| Crystal | Space group | System | Functional | Calculated Eg (direct) [eV] |
|---|---|---|---|---|
| TiLaNaO4 | P4/nmm | (100) facet, thickness t = 3.7 Å | AM05 | 3.874 |